{"formula": "a-InGaZnO4 (low density, 5.53 g/cc)", "case": "O atom (bonded to 1 In, 1 Ga and 2 Zn at 1.85 to 2.55 Å), defect-free, melt-quenched sample 1", "xc": "r2SCAN with semicore states", "remark": "such values missed their lab check; a learned potential made the glass; the sign means little, as η is near 1", "NQCC C_Q for ¹⁷O [MHz]": 1.88}